Calculated properties

KLiZnS2 (I-4m2) by PBEsol0 -> theoretical minimum vertical band gap 4.370 eV
Zn₆STe₅ (#156), (101̄0) biaxial strain, ε = -1.5% by HSE06 -> theoretical minimum vertical band gap 1.423 eV, E_strain 4.260 meV/atom, direction-averaged in-plane stress σip (positive for tension) -1.472 GPa
TiSi₄C₅ (#160) by r²SCAN -> theoretical minimum vertical band gap 1.461 eV
K2TeO2F4 (I4/m), on the lattice of Rb2TeO2F4 by DD-r2SCANH -> theoretical minimum vertical band gap 8.784 eV
ZnHgMgTe₃ (#44) by LDA -> theoretical minimum vertical band gap 0.481 eV
rhombohedral FeBiO₃ (#161) by vdW-DF-cx -> theoretical minimum vertical band gap 0.887 eV
LiHTe (Pmc21) by LAK -> theoretical minimum vertical band gap 2.393 eV
wurtzite-stannite Cu2CdGeS4 (Pmn21), +1% biaxial strain in the (010) plane, other dimensions held by CAM-B3LYP -> theoretical minimum vertical band gap 4.487 eV; vs expt.: unstrained Cu2CdGeS4 (orthorhombic, Pmn21): band gap 2.05 eV
Li₅HCl₄ (#139), uniaxial strain ∥ [110]: +1% by HSE06 -> theoretical minimum vertical band gap 5.850 eV, E_strain 0.159 meV/atom, uniaxial stress (tension positive) 0.410 GPa
beta-KrF₂ (#136) by HSE06+D3 -> theoretical minimum vertical band gap 5.498 eV, hole conductivity effective mass (directional harmonic mean) 2.308 mₑ
Ag2HgSiSSe3 (Cm) by r2SCANh -> theoretical minimum vertical band gap 1.143 eV, median of the optical transition energies 5.121 eV
TlCu7O4 (C2/m) by PBEsol0 -> theoretical minimum vertical band gap 2.353 eV